DFT results

C3Ta3W (R3m) by r²SCAN → D(E) averaged from about 0.4 eV below to about 0.4 eV above E_F 0.385 states/eV per atom
CuIr2Ta (P4/mmm) by GGA-PBEsol → D(E) averaged from about 0.4 eV below to about 0.4 eV above E_F 0.295 states/eV per atom
ε-tantalum nitride (P-62m), Ag_Ta center (3-fold site), on 1 of 18 sublattice sites by r²SCAN+SOC → D(E) averaged from about 0.4 eV below to about 0.4 eV above E_F 0.195 states/eV per atom
La2MgSn9 (P4/mmm) by HSE03 → D(E) averaged from about 0.4 eV below to about 0.4 eV above E_F 0.444 states/eV per atom
In5Rh (I4/mcm), Sn_In center (10-fold site), on 1 of 20 sublattice sites by HSE (remark: doubtful) → D(E) averaged from about 0.4 eV below to about 0.4 eV above E_F 0.344 states/eV per atom
AuInNi2 (P4/mmm) by rMS-RPBEl (remark: doubtful: the average over energy may be far from the value at the Fermi level itself, and can even change the other way) → D(E) averaged from about 0.4 eV below to about 0.4 eV above E_F 0.624 states/eV per atom
Ag4InSr2Zn3 (C222), Hg_Zn center (8-fold site), on 1 of 9 sublattice sites by r²SCAN+SOC → D(E) averaged from about 0.4 eV below to about 0.4 eV above E_F 0.451 states/eV per atom
AlHfPd14 (P4/mmm) by HSE → D(E) averaged from about 0.4 eV below to about 0.4 eV above E_F 0.615 states/eV per atom
Fe5Ga2Al (I4/mmm), Sn substituting for Ga, 12.5% Sn by r²SCAN (remark: doubtful: the result may owe much to the strain of another method's geometry) → D(E) averaged from about 0.4 eV below to about 0.4 eV above E_F 0.840 states/eV per atom, spin polarization P close to the Fermi level -53.26 %, net spin magnetization integrated over the cell 43.01 μ_B, maximum local spin moment 2.607 μ_B
AlAu6Y (C2/m), V_Al× center, cell size N_atoms = 32 by GGA-PBEsol → D(E) averaged from about 0.4 eV below to about 0.4 eV above E_F 0.350 states/eV per atom
hexagonal Sb2Te, As_Sb center (site 1 of 3), on 1 of 24 sublattice sites by rVV10 (remark: doubtful) → D(E) averaged from about 0.4 eV below to about 0.4 eV above E_F 0.169 states/eV per atom
CuGa3Ir4La2 (P-4m2) by vdW-DF → D(E) averaged from about 0.4 eV below to about 0.4 eV above E_F 0.456 states/eV per atom
Sn2CdTeS2 (Cmcm) by GGA-PBEsol → D(E) averaged from about 0.4 eV below to about 0.4 eV above E_F 0.148 states/eV per atom
AuC2Cr4Ge (P-6m2), Co_Cr center (site 2 of 2), on 1 of 16 sublattice sites by GGA-PBEsol → D(E) averaged from about 0.4 eV below to about 0.4 eV above E_F 0.984 states/eV per atom, spin polarization P close to the Fermi level 1.80 %, net spin magnetization integrated over the cell 3.063 μ_B, maximum local spin moment 0.815 μ_B
Au2NbZn3 (P4/mmm), V_Zn× center (next to 8 Au and 4 Zn), cell size N_atoms = 24 by GGA-PBEsol → D(E) averaged from about 0.4 eV below to about 0.4 eV above E_F 0.429 states/eV per atom
Cu2Zn3 (Fdd2), neutral C interstitial, 30-atom cell by r²SCAN → D(E) averaged from about 0.4 eV below to about 0.4 eV above E_F 0.211 states/eV per atom
La8PtAs3Te4 (R-3m) by HSE → D(E) averaged from about 0.4 eV below to about 0.4 eV above E_F 0.513 states/eV per atom
C4Nb3W (R-3m) by GGA-PBEsol → D(E) averaged from about 0.4 eV below to about 0.4 eV above E_F 0.371 states/eV per atom
AlB6Nb7 (P-1), distant dopant pair by HSE12 → D(E) averaged from about 0.4 eV below to about 0.4 eV above E_F 0.194 states/eV per atom
Ag2AlPd3 (C2/m), V_Pd× center (13-fold site), cell size N_atoms = 36 by TM → D(E) averaged from about 0.4 eV below to about 0.4 eV above E_F 0.282 states/eV per atom
SrAu4Sb (F-43m), neutral Sb vacancy, 24-atom cell by MS1 → D(E) averaged from about 0.4 eV below to about 0.4 eV above E_F 0.361 states/eV per atom
Ni5V (Cmmm), v_Ni× center (site 2 of 3), cell size N_atoms = 36 by r²SCAN → D(E) averaged from about 0.4 eV below to about 0.4 eV above E_F 1.071 states/eV per atom
C3Nb2Ti2 (P-1), Nb_Ti× center, cell size N_atoms = 28 by HSE → D(E) averaged from about 0.4 eV below to about 0.4 eV above E_F 0.303 states/eV per atom
YNi3Cu2 (P6/mmm), Co substituting for Ni, 1 in 18 by r²SCAN → D(E) averaged from about 0.4 eV below to about 0.4 eV above E_F 0.725 states/eV per atom, spin polarization P close to the Fermi level -14.16 %, net spin magnetization integrated over the cell 3.02 μ_B, maximum local spin moment 1.784 μ_B
Ru3Rh (P63/mmc), Cu substituting for Ru, 1 in 18 by GGA-PBEsol → D(E) averaged from about 0.4 eV below to about 0.4 eV above E_F 0.923 states/eV per atom
AuSiY (P6_3/mmc) by rVV10 → D(E) averaged from about 0.4 eV below to about 0.4 eV above E_F 0.458 states/eV per atom
Ti3AgCu4 (Pmm2), neutral Cu vacancy (next to 4 Ag, 6 Cu and 2 Ti), 32-atom cell by rev-vdW-DF2 → D(E) averaged from about 0.4 eV below to about 0.4 eV above E_F 0.857 states/eV per atom
Sr2RuCuO6 (R3) by GGA-PBEsol → D(E) averaged from about 0.4 eV below to about 0.4 eV above E_F 0.536 states/eV per atom, spin polarization P close to the Fermi level 44.29 %, maximum local spin moment 1.042 μ_B
HfMoN6Zr4 (P3m1), W_Zr center (site 1 of 4), on 1 of 16 sublattice sites by r²SCAN → D(E) averaged from about 0.4 eV below to about 0.4 eV above E_F 0.327 states/eV per atom
Au2Ti (I4/mmm), Pd_Au center, on 1 of 18 sublattice sites by GGA-PBEsol → D(E) averaged from about 0.4 eV below to about 0.4 eV above E_F 0.683 states/eV per atom, spin polarization P close to the Fermi level 12.01 %, net spin magnetization integrated over the cell 1.559 μ_B, maximum local spin moment 0.192 μ_B
CN2Ti6 (P4_2/mnm), As_N center, on 1 of 8 sublattice sites by vdW-DF2 → D(E) averaged from about 0.4 eV below to about 0.4 eV above E_F 0.613 states/eV per atom
Co7P4 (P-6m2), neutral Co vacancy (12-fold site), 33-atom cell by HSE → D(E) averaged from about 0.4 eV below to about 0.4 eV above E_F 0.232 states/eV per atom, spin polarization P close to the Fermi level 21.31 %, net spin magnetization integrated over the cell 12.47 μ_B, maximum local spin moment 1.469 μ_B